compound	space group	theory	mixing energy relative to TiN and ScN in the Fm3̄m structure [meV per atom]
orthorhombic Sc₂TiN₃	Immm, orthorhombic	PET-OMAD-S (machine-learned potential)	-1.946